Simulation summary

With DFT (PBEsol), we obtain for Mg4S5Zn in I-4m2 an electron band mass of 0.24 m0.
With DFT (r2SCAN), we obtain for AsBa2Cs2Sb in P4mm an electron band mass of 0.30 m0.
Calculations on Cs2FO3Sb in I4mm with r2SCAN+D3(BJ) (remark: doubtful) yield an electron band mass of 0.50 m0.
Calculations on HgMgS3Zn in Cm with DFT (PBEsol) yield an electron band mass of 0.13 m0.
Calculations on AsBN4Si in R3 with DFT (PBEsol) yield an electron band mass of 0.90 m0.
Calculations on S2SeTeZn4 in I-4 with DFT (LDA) yield an electron band mass of 0.11 m0.
With DFT (PBEsol), we obtain for Sr4YSc7O16 in Pm an electron band mass of 0.82 m0.
With r2SCAN+D3(BJ), we obtain for zinc molybdate in C2/c an electron band mass of 1.81 m0.
With hybrid DFT (HSE06), we obtain for CsHNaP in P3m1 an electron band mass of 0.32 m0.
Calculations on Cl4GaIn2Na in P2/m with DFT (r2SCAN) yield an electron band mass of 0.39 m0.
Calculations on CdHgZnTe3 in Pmm2 with DFT (r2SCAN) yield an electron band mass of 0.06 m0.
Calculations on Mo3S5Se in R3 with vdW-DF2 yield an electron band mass of 1.33 m0.
With PBEsol+D3(BJ), we obtain for Ga2InSeTe2 in Cm an electron band mass of 0.18 m0.
With DFT (r2SCAN), we obtain for Na2AuH5 in I4mm an electron band mass of 0.45 m0.
With DFT (PBEsol), we obtain for Ba2HgO2Cl2 in C2/m an electron band mass of 0.60 m0.
Calculations on AgCl5Li4 in R-3m with DFT (r2SCAN) yield an electron band mass of 0.75 m0.
Calculations on NaTlS in P3m1 with DFT (PBEsol) yield an electron band mass of 0.22 m0.
Calculations on B2BaHfO6 in R-3c with DFT (PBEsol) yield an electron band mass of 1.11 m0.
With MGGAC, we obtain for AuPS2 in Cm (remark: doubtful) an electron band mass of 0.45 m0.
Calculations on Rb2K2OBr2 in I4/mmm with vdW-DF2 yield an electron band mass of 0.34 m0.
Calculations on Ag2C3CuN3S2Se in Cm with DFT (LDA) yield an electron band mass of 0.50 m0.
Calculations on Si5Sn3 in I-42m with DFT (PBEsol) yield an electron band mass of 0.26 m0.
Calculations on NbO8Sc2Ta in C2 with vdW-DF-cx yield an electron band mass of 2.32 m0.
Calculations on BaCl4Pb in P4/mmm with DFT (r2SCAN) yield an electron band mass of 0.46 m0.
Calculations on Sr3CaAu2Sb2 in P-4m2 with SOGGA (remark: doubtful) yield an electron band mass of 0.13 m0.
With DFT (r2SCAN), we obtain for Cs2GeHgS4 in C2 an electron band mass of 0.50 m0.
With HSEsol, we obtain for CuNO3 in R-3c (remark: doubtful) an electron band mass of 2.38 m0.
With AM05, we obtain for Ba2SrCaSe4 in P2/m (remark: doubtful) an electron band mass of 0.41 m0.
Calculations on Ba2Cu2La2S4SeTe in Amm2 with DFT (PBEsol) yield an electron band mass of 0.77 m0.
With DFT (r2SCAN), we obtain for Cd2Hg2SSe3 in C2 (remark: doubtful: the gap is so narrow that the bands may be inverted) an electron band mass of 0.03 m0.
Calculations on Al2GaInSb4 in Amm2 with DFT (r2SCAN) yield an electron band mass of 0.07 m0.
With r2SCAN+D3(BJ)-ATM, we obtain for Br5ClN2Y4 in Cm an electron band mass of 1.15 m0.